Computed values

According to r²SCAN, Sr<sub>4</sub>MnO<sub>6</sub> [I4/mmm] has a calculated smallest direct band-gap energy E<sub>g</sub>,dir of 1.37 eV.
According to HSE06, LiBaBr<sub>3</sub> [Cmcm] has a calculated smallest direct band-gap energy E<sub>g</sub>,dir of 5.48 eV.
At the HSE06+D3 level, VTcF<sub>6</sub> [R-3] shows a calculated smallest direct band-gap energy E<sub>g</sub>,dir of 1.65 eV and a ρ of 4.07 g/cc.
According to HSE06, RbAlO<sub>2</sub> [Fd-3m] has a calculated smallest direct band-gap energy E<sub>g</sub>,dir of 5.07 eV, a ρ of 3.70 g/cc and an energy above the convex hull of competing phases of 19 meV/atom.
At the HSE06 level, RbMn<sub>2</sub>AsS [I4mm] shows a calculated smallest direct band-gap energy E<sub>g</sub>,dir of 2.05 eV and a ρ of 3.95 g/cc.
At the HSE06 level, Ra<sub>2</sub>AcNbO<sub>6</sub> [R-3] shows a calculated smallest direct band-gap energy E<sub>g</sub>,dir of 4.71 eV, a ρ of 8.39 g/cc and an energy above the convex hull of competing phases of 15 meV/atom.
According to HSE06, CuBe2AlSe4 [Pmn21] has a calculated smallest direct band-gap energy E<sub>g</sub>,dir of 3.44 eV and a ρ of 4.54 g/cc.
According to PBE, YBO3 [Pnma] has a calculated smallest direct band-gap energy E<sub>g</sub>,dir of 4.74 eV.
According to r²SCAN+rVV10, Rb<sub>2</sub>CrF<sub>6</sub> [P6<sub>3</sub>mc] has a calculated smallest direct band-gap energy E<sub>g</sub>,dir of 0.88 eV.
At the HSE06 level, K2Pt5Cl12 [P-1] shows a calculated smallest direct band-gap energy E<sub>g</sub>,dir of 2.74 eV.
At the HSE06 level, PtBrCl [R-3m] shows a calculated smallest direct band-gap energy E<sub>g</sub>,dir of 2.76 eV.
According to PBE0, BaSiO<sub>3</sub> [P2<sub>1</sub>] has a calculated smallest direct band-gap energy E<sub>g</sub>,dir of 7.13 eV, a ρ of 4.26 g/cc and an energy above the convex hull of competing phases of 29 meV/atom. In experiments on BaSiO3 (monoclinic), the density is 4.4 g/cm³.